Calculated properties

## monoclinic ScBiSb₂Se₆ in Cm, nanosheet, 2 layers
SG4 results
remark: doubtful
ionization potential: 4.73 eV

## cubic V₃Ga₂N in P4₁32
DFT (r2SCAN) results
lattice constant a: 6.557 Å
experimental value: a = 6.62 Å (cubic)

## hexagonal titanium aluminum carbide 312 (Ti₃AlC₂) in P6₃/mmc, Sn replacing Ti (3-fold site), 1 in 24
DFT (PBEsol) results
density of states within about 0.4 eV of the Fermi level: 0.321 states/eV per atom

## HfZrRuRh in F-43m, neutral Zr-on-Hf antisite, 32-atom cell, from the pure elements
DFT (r2SCAN) results
defect formation energy: 0.20 eV

## cotunnite-type MnF2 in Pnma
vdW-DF2 results
remark: not the ground state; doubtful: it includes the strain energy of another functional's geometry
energy of formation: -2.54 eV per atom
experimental value: MnF2 (P42/mnm): formation enthalpy = -803 kJ/mol (298 K)

## monoclinic MnSbTe in P2₁/c, (001)-oriented surface, 5.9 Å film
WC results
remark: doubtful: it includes the strain energy of another functional's geometry
surface energy: 0.49 J/m²

## trigonal Mg₂B in P-3m1, (11-20)-oriented surface, 9.4 Å film
MGGAC results
density of states within about 0.2 eV of the Fermi level: 0.349 states/eV per atom

## HfZrGa6 in P4/mmm, Sn substituting for Ga (next to 8 Ga and 4 Hf), 1 in 24
DFT (r2SCAN) results
density of states within about 0.4 eV of the Fermi level: 0.412 states/eV per atom

## tetragonal Ti₃MoCu₂ in P4/mmm, (110)-oriented surface, 8.9 Å film
DFT (LDA) results
density of states within about 0.2 eV of the Fermi level: 1.190 states/eV per atom

## GdNbO4 in I41/a, (001) surface, 11.0 Å film
HSEsol results
largest spin moment on one atom: 6.937 μB

## Chevrel-phase YMo₆Se₈, P replacing Se (next to 3 Mo and 1 Y), 1 in 16
DFT (PBEsol) results
density of states within about 0.4 eV of the Fermi level: 0.356 states/eV per atom

## cubic K₂HfNbO₆ in Fm-3m, Ba replacing K, 1 in 8
DFT (PBEsol) results
density of states within about 0.4 eV of the Fermi level: 0.432 states/eV per atom